{"formula": "V-Pt-In compound V6PtIn", "sg": "Pm-3", "case": "Au_{Pt} defect, 1 in 4", "xc": "DFT-LDA", "remark": "doubtful: it includes the strain energy of another functional's geometry", "ΔE_sub [eV]": 1.47}
{"formula": "Ti-Sn compound Ti3Sn", "sg": "Pm-3m", "case": "Cu_{Ti} defect, 1 in 24", "xc": "r²SCAN+rVV10", "DOS within ~0.4 eV of E_F [states/eV per atom]": 1.298}